Simulation summary

[ωB97M-V/SMD//B3LYP-D4] aqueous reaction C2H12O4Si4 (SMILES C[Si]1(C)O[SiH2]O[SiH2]O[SiH2]O1) + H2O → Si(OH)(CH3)2(OSiH2OSiH2OSiH2OH), undissociated molecules at 1 mol/L in pure water, no explicit solvent (remark: checked against only a few measurements): reaction free energy at 25 °C = 28.4 kJ/mol, electronic reaction energy ΔE = -4.0 kJ/mol
[DD-r2SCAN] zinc-blende GaAs [F-43m], Zn on Ga's site next to a vacancy of As, net spin 1 μB at charge -1 and 0 μB at charge -2 (remark: one charge is never the lowest (negative U); such values missed their lab check): relaxation energy in charge state -1, from the equilibrium geometry of charge state -2 = 0.42 eV, relaxation energy in charge state -2, from the equilibrium geometry of charge state -1 = 0.51 eV
[binary-encounter-Bethe (BEB) theory on G0W0 levels//ωB97X-D3(BJ)] gaseous Mn(allyl)2, name: bis(allyl)manganese (remark: not checked against measurements; a ground state's spin is unsure): total electron impact ionisation cross-section at 8 eV = 0.172 Å², total electron impact ionisation cross-section at 10 eV = 1.01 Å², total electron impact ionisation cross-section at 12 eV = 2.14 Å², total electron impact ionisation cross-section at 15 eV = 4.49 Å², total electron impact ionisation cross-section at 20 eV = 8.92 Å², total electron impact ionisation cross-section at 30 eV = 15.3 Å²
[ωB97M-V/SMD//B3LYP-D4] oxidation of the Si–H bond in Si(OH)3-H by H2SO5 in aqueous solution, 3 further explicit waters, etchant at 1 mol/L, its parts already together, multistep oxidation (remark: this method missed its lab check): Gibbs free energy barrier at 25 °C (largest rise from the reactants or any preceding minimum) = 100.1 kJ/mol, log₁₀(k_TST/s⁻¹) per bond (25 °C, [preassociated etchant] = 1 M) = -4.7
[r2SCAN+rVV10//rev-vdW-DF2] dissociation of adsorbed SiCl2CH3 into adsorbed SiClCH3 and Cl on Si/Ti-terminated C54 TiSi2(131) (a < b < c setting) (remark: not checked against measurements): ΔrE for separately adsorbed species = -0.41 eV
[r2SCAN+rVV10 on rev-vdW-DF2 geometries] bare Al(111), ordered monolayer of the sulfonic acid C6H6O3S (R-SO3H → RSO3* + ½ H2, R = phenyl), 3.63 molecules per nm², 1 per cell (remark: this kind of calculation missed its lab check; such changes were mostly too negative; a thicker slab binds a little more weakly): ΔWF upon coating = -1.58 eV
[optB88-vdW//rev-vdW-DF2] decomposition of surface-bound SiFI2 to surface-bound SiI2 and F on Si-terminated ZrSi2(021) (c < a < b) (remark: the same calculation in rev-vdW-DF2 missed its lab check): ETS − EIS, with the adsorbed reactant as initial state = 0.76 eV
[transition-state theory on r2SCAN+rVV10 with PBEsol's prefactor] isolated zirconium adatom at a B step on Zr(0001) (remark: this method missed its lab check on barriers; the slab's magnetism may be an artefact): hopping rate per path along the step edge, at its foot, at 25 °C = 7.8e+07 s⁻¹, hopping rate per path along the step edge, at its foot, at 100 °C = 6e+08 s⁻¹, hopping rate per path along the step edge, at its foot, at 250 °C = 6.1e+09 s⁻¹, hopping rate per path along the step edge, at its foot, at 400 °C = 2.2e+10 s⁻¹